Calculated properties

## AgZn$_{4}$Ga$_{3}$ (space group C2/m)
r²SCAN results
N(E$_{F}$): 0.26 per eV per atom

## Rb$_{2}$PuZrSe$_{4}$ (space group P2/m)
r²SCAN+rVV10 results
Zr–Se nearest-neighbor distance: 2.76 Å
Pu–Se nearest-neighbor distance: 2.92 Å
Rb–Se nearest-neighbor distance: 3.32 Å

## Ni$_{2}$Ir (space group Cm)
r²SCAN results
N(E$_{F}$): 1.14 per eV per atom

## Y4InCBi (space group Cmcm)
r²SCAN results
bulk resistivity times mean free path along the axis where the product is largest: 170 ×10⁻¹⁶ Ω m²

## ZnBeSe$_{2}$ (space group R3m)
r²SCAN shifted to the HSE06 gap results
E$_{onset}$ (direct absorption, α = 1/μm): 3.46 eV
calculated absorption onset relative to the band gap: 0.10 eV
E$_{onset}$ (direct absorption, α = 10/μm): 4.48 eV
direct optical absorption coefficient α at λ = 589 nm: 0.00 per μm
ideal PCE at 0.5 μm absorber thickness (direct transitions only): 1.3 %

## Sr$_{3}$Al$_{4}$Ge$_{2}$ (space group P$\bar{6}$2m)
r²SCAN results
EFG V$_{zz}$ (Sr): 3.80 ×10²¹ V/m²
(V$_{xx}$ − V$_{yy}$)/V$_{zz}$ at the Sr site: 0.34
absolute value of the nuclear quadrupole coupling constant of strontium: 28.0 MHz
highest pure quadrupole resonance frequency of strontium: 4.63 MHz
EFG V$_{zz}$ (Ge): -16.2 ×10²¹ V/m²
(V$_{xx}$ − V$_{yy}$)/V$_{zz}$ at the Ge site: 0.00

## Ca2Cu3AgGe4 (space group P-4m2)
r²SCAN results
plasma frequency ω$_{p}$: 5.73 eV
r.m.s. Fermi speed: 7.99 ×10⁵ m/s
ρ·λ: 12.4 ×10⁻¹⁶ Ω m²
plasma frequency along the direction where it is lowest: 5.32 eV
largest principal value of ω$_{p}$: 5.92 eV
product of resistivity and electron mean free path along the most favourable axis: 11.4 ×10⁻¹⁶ Ω m²

## CsNaBa$_{2}$Cl$_{6}$ (space group R3)
r²SCAN+rVV10 results
per-atom electron population of the occupied Cs(5p) states: 6.0
DOS-weighted average of E − E$_{VBM}$ over occupied Cs 5p states: -5.77 eV
per-atom electron population of the occupied Ba(5p) states: 6.0
DOS-weighted average of E − E$_{VBM}$ over occupied Ba 5p states: -10.14 eV
per-atom electron population of the occupied Cl(3p) states: 5.8
DOS-weighted average of E − E$_{VBM}$ over occupied Cl 3p states: -0.61 eV

## KNpS$_{3}$ (space group Pm$\bar{3}$m)
r²SCAN+rVV10 results
EFG V$_{zz}$ (K): -0.01 ×10²¹ V/m²
EFG V$_{zz}$ (S): 0.48 ×10²¹ V/m²
(V$_{xx}$ − V$_{yy}$)/V$_{zz}$ at the S site: 0.82
absolute value of the nuclear quadrupole coupling constant of sulfur: 0.810 MHz
highest pure quadrupole resonance frequency of sulfur: 0.449 MHz

## AgAu$_{2}$ (space group I4$_{1}$/amd)
r²SCAN results
C$_{abs}$/V of a small sphere in water (400–700 nm): 35 μm²/μm³
C$_{abs}$/V of a small sphere in water (700–1350 nm): 0.78 μm²/μm³

## Bi$_{34}$Ir$_{3}$Br$_{37}$ (space group P1)
r²SCAN+rVV10 results
mean atomic volume: 32.7 A^3/atom

## ScVO$_{2}$Cl$_{2}$ (space group Pmm2)
r²SCAN+U+rVV10 results
per-atom electron population of the occupied Cl(3p) states: 5.4
DOS-weighted average of E − E$_{VBM}$ over occupied Cl 3p states: -2.95 eV

## Sc$_{5}$SiS$_{4}$ (space group I4/m)
r²SCAN results
CIELAB lightness L*: 63
CIELAB red-green coordinate a*: -6
b* value: -3
colour coordinate C* (CIELAB): 7

## Sr$_{2}$ZnBiSb (space group Cmc2$_{1}$)
r²SCAN+rVV10 shifted to the HSE06 gap results
calculated absorption onset relative to the band gap: 0.08 eV
E$_{onset}$ (direct absorption, α = 10/μm): 1.95 eV
direct optical absorption coefficient α at λ = 589 nm: 14 per μm
ideal PCE at 0.5 μm absorber thickness (direct transitions only): 21.4 %

## NaNb$_{2}$WO$_{8}$ (space group P$\bar{1}$)
r²SCAN+U results
net spin moment: 0.00 μB per atom

## Ca$_{2}$AuGa$_{4}$Al$_{3}$ (space group P$\bar{4}$m2)
r²SCAN results
absorptive part ε$_{2}$ of the interband dielectric function averaged from 800 to 2500 nm: 28

## Ca$_{3}$CoAl$_{4}$O$_{10}$ (space group Pca2$_{1}$)
r²SCAN+U results
calculated E$_{gap}$: 3.13 eV

## Ba$_{2}$MgRe$_{2}$N$_{6}$ (space group R$\bar{3}$m)
r²SCAN results
ΔH$_{f}$: -0.74 eV/atom

## La$_{2}$Pd$_{4}$Ge$_{3}$P (space group P$\bar{4}$m2)
r²SCAN results
unscreened intraband plasma energy: 4.05 eV
minimum unscreened plasma energy over polarizations: 2.60 eV
lowest plasmon energy: 12.48 eV
α$_{s}$ (opaque sample): 43 %
T$_{lum}$ (film thickness 10 nm): 33 %
spectral extent of optical hyperbolicity: 0.00 eV

## Ti$_{4}$CrIn$_{3}$ (space group P4/mmm)
r²SCAN + SOC results
magnetocrystalline anisotropy K: -0.044 MJ/m³
E$_{MCA}$: -0.013 meV per magnetic atom

## C12H21N2NaS (space group P-1)
r²SCAN+rVV10 results
ratio of bulk to shear moduli (K/G): 2.16
longitudinal wave speed c$_{L}$: 3.84 km s⁻¹
v$_{t}$: 2.06 km s⁻¹
mean acoustic wave velocity: 2.30 km s⁻¹
T$_{D}$: 330 K
minimal lattice thermal conductivity (k$_{min}$): 1.0 W/mK

## Ba6IrPt2Au (space group R3)
r²SCAN results
⟨V$_{Bader}$⟩(Ba): 35.6 Å³
⟨V$_{Bader}$⟩(Ir): 44.5 Å³
⟨V$_{Bader}$⟩(Pt): 44.5 Å³
⟨V$_{Bader}$⟩(Au): 47.8 Å³

## Zr$_{3}$Ni$_{2}$Pd$_{2}$Sb$_{4}$ (space group Pm)
r²SCAN results
total DOS at the Fermi energy calculated with SOC: 0.29 per eV per atom

## CaMnAl$_{4}$SiO$_{3}$(PO$_{4}$)$_{3}$(OH)$_{5}$ (space group C2/m)
r²SCAN+U results
ΔH$_{f}$: -2.64 eV/atom